Simulation summary

formula	case	method	remark	BDE at 298 K [kJ/mol]
gas-phase reaction SbCl2Br → SbCl2 + Br	-	r2SCAN-D4//PBE0-D3(BJ)	-	277.0
gas-phase reaction Ge(NCO)4 → Ge(NCO)3 + NCO	-	ωB97M(2)//PBE0-D3(BJ)	not checked against measurements	410.7
gas-phase reaction ZnMe(dmae) → ZnMe + dmae	dmae: 2-dimethylaminoethoxo	CCSD(T)//PBE0-D3(BJ)	not checked against measurements	444.0
gas-phase reaction PH2(NiPr2) → PH2 + NiPr2	-	r2SCAN-D4//PBE0-D3(BJ)	not checked against measurements	236.3
gas-phase reaction CrBr → Cr + Br	-	ωB97M(2)//PBE0-D3(BJ)	-	328.6
the gas-phase reaction Ta(NEt)F3 → Ta(NEt)F2 + F	-	CCSD(T)//PBE0-D3(BJ)	-	623.9
the gas-phase reaction MgCp(vinyl) → MgCp + vinyl	-	r2SCAN-D4//PBE0-D3(BJ)	not checked against measurements	274.2
gas-phase reaction GeH3(NHtBu) → GeH3 + NHtBu	-	ωB97M(2)//PBE0-D3(BJ)	not checked against measurements	330.9
gas-phase reaction SiCl3(OSiMe3) → SiCl3 + OSiMe3	-	CCSD(T)//PBE0-D3(BJ)	not checked against measurements	579.5
the gas-phase reaction SbMe2(SiH3) → SbMe2 + SiH3	-	CCSD(T)//PBE0-D3(BJ)	-	241.3
gas-phase reaction Se(SiH3)2 → Se(SiH3) + SiH3	-	CCSD(T)//PBE0-D3(BJ)	-	319.4
gas-phase reaction InH2(NMe2) → InH2 + NMe2	-	r2SCAN-D4//PBE0-D3(BJ)	not checked against measurements	243.5